* half-Heusler NbCoGe: PBE0 formation enthalpy -0.41 eV/atom
* CdThF6 [Pmma]: DFT (r2SCAN) formation enthalpy -3.69 eV/atom
* Li2PrMg3Bi4 [P-3m1]: DFT (r2SCAN) formation enthalpy -0.54 eV/atom
* Zr3GeO8 [I-42m]: DFT (PBE) formation enthalpy -2.96 eV/atom
* TlCuMnTe2 [I-4m2]: r²SCAN+rVV10 formation enthalpy -0.37 eV/atom
* Li2TcCl6 [P-31m]: DFT (r2SCAN) formation enthalpy -1.44 eV/atom
* Ti5Se4 [I4/m]: DFT (PBE) formation enthalpy -1.07 eV/atom
* RbWSbO6 [Ima2]: DFT (r2SCAN) formation enthalpy -2.08 eV/atom